DFT results

Rb6O2ClBr (Cmmm, orthorhombic) by DFT-PBEsol → energy of formation -1.36 eV per atom
CoIrNiSi6 (P3m1) by DFT (LDA) → calculated band gap 0.00 eV
tungsten gallium iodide (WGaI6) (F-43m, cubic) by PET-MAD-S 1.6 (machine-learned potential) → volume 41.4 Å³ per atom
magnesium copper antimonide (MgCuSb) (P63/mmc, hexagonal) by HSEsol → calculated band gap 0.00 eV
MoCsSO6 (P312, trigonal) by mBEEF → net moment 0.11 μB per atom
Pb3Hg2Zn3S8 (P3m1) by DFT-r2SCAN → mean electron mass 0.68 electron masses
zirconium cobalt germanide (Zr3Co4Ge4) (Immm, orthorhombic) by DFT-PBEsol → energy of formation -0.72 eV per atom
HfTiCoIn (P4mm) by PET-OMat-S (machine-learned potential) → elastic constant C44 22.82 GPa, Poisson's ratio (Hill average) 0.402, longitudinal speed of sound in a polycrystal 3.928 km/s, transverse speed of sound in a polycrystal 1.593 km/s, elastic Debye temperature 206.9 K
Ti-W compound Ti2W5 (C2/m, monoclinic), +0.8% axial strain in the [010] direction by PET-OMat-S (machine-learned potential) → energy relative to the unstrained cell 0.746 meV/atom, uniaxial stress, positive in tension 1.848 GPa
Ge2HfSiO8 (Pmmm, orthorhombic), lattice parameters set to Ge2TiSiO8 values by MACE-MPA-0+D3(BJ) (machine-learned potential) → bulk modulus 300 GPa
Pb2Sn2SSe3 (P3m1, trigonal) by evGW0@r2SCAN → calculated smallest direct gap 1.281 eV
NaVS2 (R3m), +2% uniaxial strain along [11-20] by DFT (LDA) (remark: not the ground state) → net moment 0.50 μB per atom
Mn2FeAs (F-43m), +3% biaxial strain in the (110) plane, other dimensions held by BEEF-vdW (remark: doubtful) → density of states within about 0.2 eV of the Fermi level 0.719 states/eV per atom, mean Fermi velocity 1.724 10⁵ m/s, spin polarisation near the Fermi level 97.02 %, largest spin moment on one atom 2.776 μB
WMoS3Se, sheet, +2% uniaxial strain in its plane, at right angles to a shortest lattice vector, other dimensions held by GFN1-xTB (tight binding) (remark: without LO-TO splitting) → top optical phonon 413 cm⁻¹
Zr-Nb-Mn-Fe compound ZrNbMnFe (F-43m, cubic) by DFT-r2SCAN → density of states within about 0.2 eV of the Fermi level 0.341 states/eV per atom, mean Fermi velocity 3.882 10⁵ m/s, shear modulus (Hill average) 86.74 GPa, Young's modulus (Hill average) 226.8 GPa, elastic constant C11 385.6 GPa, elastic constant C12 101.3 GPa
tin oxide (SnO) (Pmn21, orthorhombic), biaxially strained by -1.5% in the (100) plane by TASK → calculated band gap 2.28 eV [experimental value: unstrained SnO (P4/nmm): band gap = 0.7 eV]